Formula & Space group & Method & Average partial charge on titanium by Bader partitioning [e] & Average partial charge on rhodium by Bader partitioning [e] & Average partial charge on palladium by Bader partitioning [e] \\
\hline
Ti$_{2}$RhPd & No. 123 & DFT (r2SCAN) & 1.34 & -1.37 & -1.32 \\